| Compound | System | Theory | Remark | Average ICOHP of the N-Ru bonds for added N coordinated to 3 Ru [eV] | Average N–Ru ICOBI of added N atoms coordinated to 3 Ru |
|---|---|---|---|---|---|
| N-adsorbed Ru(0001) (θ = 15.9 N/nm², initially adsorbate-free surface) | 0.76 nm² surface cell | r2SCAN+rVV10 | a rebuilt layer, which a real surface needn't reach; from a provisional projection | -5.13 | 0.77 |